- cubic CsInBr$_3$(110) (Fm-3m), thickness t = 12.1 Å: r2SCAN+rVV10 specific surface energy 0.2 J/m2
- Ta5Ru3 (P4/mmm), (110) surface, 4.5 Å film: PBEsol specific surface energy 2.6 J/m2
- Sc4Cu2ZnAl (R-3m), (11-20) surface, 9.3 Å film: PBEsol specific surface energy 1.4 J/m2
- U-Fe-Sn compound UFe4Sn2 (P42/mnm), (1 0 0)-oriented surface, 10.6 Å film: PET-OMat-S (machine-learned potential) specific surface energy 1.2 J/m2
- orthorhombic MgHg$_2$Se$_3$(010) (Imm2), thickness t = 12.9 Å: SevenNet-0 (machine-learned potential) specific surface energy 0.1 J/m2
- tetragonal BaAl$_2$Ge$_2$(100) (I4/mmm), thickness t = 4.3 Å: LDA (remark: doubtful: it includes the strain energy of another functional's geometry) specific surface energy 1.0 J/m2
- tetragonal Zr$_4$FeCu$_3$(110) (P4/mmm), thickness t = 6.8 Å: PBEsol specific surface energy 1.8 J/m2
- tetragonal Ta$_4$Ir(100) (I4/m), thickness t = 3.6 Å: PBEsol specific surface energy 2.9 J/m2
- CaPt4Ge2 (P42/mnm), (001) surface, 7.9 Å film: PBEsol specific surface energy 1.5 J/m2
- Nb3W4 (R-3m), (0001) surface, 12.9 Å film: PET-MAD-S 1.6 (machine-learned potential) specific surface energy 3.2 J/m2
- tetragonal Y$_2$ScCu$_3$(101) (P4/mmm), thickness t = 9.6 Å: r2SCAN specific surface energy 1.5 J/m2
- orthorhombic Mg$_2$ZnS$_2$Se(100) (Cmc2$_1$), thickness t = 6.0 Å: PBEsol specific surface energy 0.6 J/m2
- PbSn2Se2Te (P3m1), (11-20) surface, 6.5 Å film: MS-B86bl (remark: doubtful: it includes the strain energy of another functional's geometry) specific surface energy 0.3 J/m2
- monoclinic Sc$_3$Hf$_2$N$_4$(001) (C2/m), thickness t = 20.2 Å: HSE06 (remark: doubtful: it includes the strain energy of another functional's geometry) specific surface energy 2.1 J/m2
- rhombohedral Y$_4$AuCu$_2$Zn(10-10) (R-3m), thickness t = 5.7 Å: PBEsol specific surface energy 1.3 J/m2
- Cs2KIrH6 (Fm-3m), (110) surface, 9.3 Å film: r2SCAN specific surface energy 0.4 J/m2
- SrLaAg2Ge2 (P-3m1), (11-20) surface, 9.1 Å film: r2SCAN specific surface energy 1.1 J/m2
- trigonal InAl$_2$PSb$_2$(11-20) (P3m1), thickness t = 8.5 Å: PBEsol specific surface energy 0.5 J/m2
- TiTa2W2Mo4 (C2/m), (100) surface, 12.8 Å film: PBEsol specific surface energy 3.4 J/m2
- hexagonal CrNi$_5$(10-10) (P-62m), thickness t = 14.7 Å: MEAM (force field) specific surface energy 2.0 J/m2
- trigonal BaSbAs(11-20) (P3m1), thickness t = 12.0 Å: r2SCAN+SOC (remark: doubtful: it includes the strain energy of another functional's geometry) specific surface energy 0.3 J/m2
- tetragonal Nb$_2$Rh(101) (I4/mcm), thickness t = 4.0 Å: r2SCAN specific surface energy 2.4 J/m2
- Pb3SeTe2 (P4/nmm), (001) surface, 18.8 Å film: HSE06 (remark: doubtful) specific surface energy 0.2 J/m2
- Ag7In3 (C2/m), (100) surface, 14.6 Å film: WC (remark: doubtful: it includes the strain energy of another functional's geometry) specific surface energy 1.0 J/m2
- hexagonal Ti$_6$ZnTe$_2$(10-10) (P-62m), thickness t = 6.1 Å: PBEsol specific surface energy 1.5 J/m2
- orthorhombic TiMoAl$_2$(010) (Imm2), thickness t = 12.6 Å: r2SCAN specific surface energy 2.0 J/m2
- tetragonal Sc$_5$Pt$_4$Zn(101) (P4/mmm), thickness t = 13.0 Å: mBEEF (remark: doubtful: it includes the strain energy of another functional's geometry) specific surface energy 1.9 J/m2
- LaCrF6 (Fm-3m), (001) surface, 4.2 Å film: HSE06 specific surface energy 0.7 J/m2
- monoclinic ordered Sc$_{0.4}$In$_{0.4}$Ga$_{0.2}$N(100) (C2/m), thickness t = 4.6 Å: PET-OMat-S+D3(BJ) (machine-learned potential) specific surface energy 2.7 J/m2
- BaSn2O3 (Imma), (100) surface, 9.2 Å film: SevenNet-l3i5 (machine-learned potential) specific surface energy 0.6 J/m2
- rhombohedral Ga$_2$Al$_2$BAs$_5$(11-20) (R3m), thickness t = 5.8 Å: r2SCAN specific surface energy 0.7 J/m2
- tetragonal YTiGe(100) (I4/mmm), thickness t = 8.0 Å: r2SCAN+rVV10 (remark: doubtful: it includes the strain energy of another functional's geometry) specific surface energy 1.8 J/m2